DFT results

the gas-phase ion-pair formation e⁻ + Nb(NMe2)3 → Nb(NMe2)2⁺ + NMe2⁻ + e⁻ by ωB97M-V//ωB97X-D3(BJ) (remark: not checked against measurements) → thermochemical threshold energy at 0 K 8.55 eV
CoH⁺ formation from gas-phase CoHCl (e⁻ + CoHCl → CoH⁺ + Cl + 2e⁻) by r²SCAN-D4//ωB97X-D3(BJ) (remark: not checked against measurements) → thermochemical threshold energy at 0 K 12.15 eV
gas-phase electron-impact dissociative ionization Mo(SiH3)F5 + e⁻ → Mo(SiH3)F4⁺ (rearranged) + F + 2e⁻ by PBE0-D3(BJ)//ωB97X-D3(BJ) (remark: not checked against measurements) → thermochemical threshold energy at 0 K 10.97 eV
H⁻ + MoCl2⁺ ion-pair channel of gas-phase MoHCl2 under electron impact by ωB97M-V//ωB97X-D3(BJ) (remark: not checked against measurements) → thermochemical threshold energy at 0 K 10.40 eV